Computed values

VSnTe4 [P2/m, #10] was studied in LDA, where its density of electronic states g(E) within roughly 0.4 eV on either side of the Fermi level equals 0.811 states/eV per atom and its maximum site-projected spin moment equals 0.000 Bohr magnetons.

Neutral Va_C (next to 2 Hf and 4 Ti) in TiHfCN [I-4m2, #119] (supercell of 32 atoms) was studied in r2SCAN, where its density of electronic states g(E) within roughly 0.4 eV on either side of the Fermi level equals 0.296 states/eV per atom.

Within PBEsol, ThRu2Ge2 [I4/mmm, #139] is found to have an elastic stiffness c33 of 260.9 GPa, an elastic stiffness c44 of 75.78 GPa, a Hill-averaged Poisson ratio of 0.306, a polycrystalline longitudinal sound velocity of 4.995 km/s, a transverse wave speed cT in a polycrystalline solid of 2.642 km/s and a Debye temperature from elastic wave velocities of 336.4 K.

A neutral Mo vacancy (site 2 of 4) in Hf3ZrMo8 [R3m] (36-atom cell, from the pure elements) was studied in PET-OMAD-S (machine-learned potential), where its ΔEf equals 2.8 eV.

The (110) surface of HfSiO4 [F-43m] (11.7 Å film) was studied in PBE (remark: doubtful: it includes the strain energy of another functional's geometry), where its specific surface energy equals 1.6 J m-2.

A sheet of PbBrI [R3m] (1 layer) was studied in r2SCAN, where its calculated direct band gap equals 3.525 eV.

Within PET-OMAD-S (machine-learned potential), the (100) surface of ordered Sn0.5Si0.5O2 [P-42_1m, #113] (slab thickness = 6.7 Å) is found to have a specific surface energy of 1.1 J m-2.

Within PBE, HfZr2TiO8 [Cmm2, #35] is found to have a lattice parameter along the a axis of 6.819 Å, a b-axis lattice constant of 6.829 Å, a cell length c of 6.373 Å, a D_calc of 6.008 g/cm3, an average nearest-neighbor distance of 2.037 Å and an average distance from Zr to its 6 nearest neighbors of 2.105 Å.

Within MACE-MPA-0 (machine-learned potential), Li3AlGa2O6 [C2/m, #12] is found to have a shear modulus (VRH average) of 124.5 GPa, an E_Hill of 302.4 GPa, a maximum zone-centre vibrational frequency of the computational cell of 721.7 1/cm and an energy relative to the composition-weighted average of LiGaO2 and LiAlO2 in their P4/mmm forms of 4.036 meV per atom.

The (010) surface of CuInSeS [Cc, #9] (slab thickness = 4.0 Å) was studied in PBE, where its IP equals 5.3 eV.

A two-dimensional structure of BiSb3TeSe5 was studied in PET-OMat-S+D3(BJ) (machine-learned potential), where its mixing enthalpy ΔH_mix with respect to BiSb3Te6 and BiSb3Se6 in the same 2D structure equals 19.68 meV per atom.

Within PBEsol, the (001) surface of cubic zirconium(IV) carbide (slab thickness = 9.3 Å) is found to have an average nearest-neighbor distance of 2.284 Å, an extent of the slab's atomic coordinates along the surface normal of 6.984 Å and a shortest interatomic distance of 2.238 Å.

Within PBEsol, the (100) surface of Sr2FeO3Cl [P4/nmm, #129] (slab thickness = 9.7 Å) (remark: not the ground state) is found to have a density of electronic states g(E) within roughly 0.2 eV on either side of the Fermi level of 0.215 states/eV per atom and a spin polarization P close to the Fermi level of -61.82 %.

Within HSE06@PBE, the (110) surface of ZrGeTe4 [Cmc2_1, #36] (slab thickness = 11.5 Å) is found to have a CBM depth below vacuum of 4.1 eV.

The (110) surface of MoSi2-type FeAl2 [I4/mmm, #139] (slab thickness = 6.3 Å) was studied in LDA (remark: doubtful: it includes the strain energy of another functional's geometry), where its specific surface energy equals 2.2 J m-2.

Within SevenNet-0 (machine-learned potential), a neutral Si vacancy (site 2 of 3) in a sheet of Si3H (32-atom cell, H-rich) is found to have a ΔEf of 2.2 eV.

Within PBEsol, WMo2 [Fmmm] is found to have a mean atomic volume of 15 Å3/atom.

Within PET-OMAD-S (machine-learned potential), the (11-20) surface of PtSeTe [P3m1, #156] (slab thickness = 7.8 Å) is found to have a specific surface energy of 1.0 J m-2.

TaNbCN [Pm, #6] was studied in PBEsol, where its lattice parameter along the a axis equals 4.411 Å, its b-axis lattice constant equals 4.412 Å and its cell length c equals 6.966 Å.

Within PBEsol, the (010) surface of CoAl7 [C2/m, #12] (slab thickness = 5.7 Å) is found to have an average nearest-neighbor distance of 2.567 Å, an extent of the slab's atomic coordinates along the surface normal of 4.365 Å and a shortest interatomic distance of 2.404 Å.

ZrGeSi4N8 [Pm, #6] was studied in LDA, where its hole conductivity effective mass (directional harmonic mean) equals 1.163 m₀.

The (111) surface of metallic silver [Fm-3m, #225] (slab thickness = 12.0 Å) was studied in r2SCAN, where its density of electronic states g(E) within roughly 0.2 eV on either side of the Fermi level equals 0.279 states/eV per atom.

Pb2SeSO6 [Pm, #6] was studied in LDA (remark: doubtful: it includes the strain energy of another functional's geometry), where its E_form equals -1.4 eV atom⁻¹.

Within PBE, LaAuGe [P6_3mc, #186] is found to have a density of electronic states g(E) within roughly 0.4 eV on either side of the Fermi level of 0.283 states/eV per atom.